Computed values

formula & symmetry & system & theory & remark & result \\
\hline
TaMoS3Se & P1 & chromium incorporated on the molybdenum sublattice (next to 3 S and 3 Se), 1 out of 4 & HSE06 & doubtful: it includes the strain energy of another functional's geometry & ΔE_sub 0.57 eV \\
LaNiRuGe2 (100) surface & I-4m2 & 10.2 Å thin film & HSE06 & doubtful: it includes the strain energy of another functional's geometry & surface energy per unit area 1.52 J m-2 \\
Ru5AuGa6 & Immm & neutral antisite gold on the ruthenium sublattice (site 2 of 3), 24-atom host supercell & LDA (VWN) & - & average DOS within approximately ±0.4 eV of the Fermi level 0.286 states/eV per atom \\
Co6BGe2 & P-62m & gallium incorporated on the germanium sublattice, 1 out of 6 & PBEsol & - & ΔE_sub 0.09 eV \\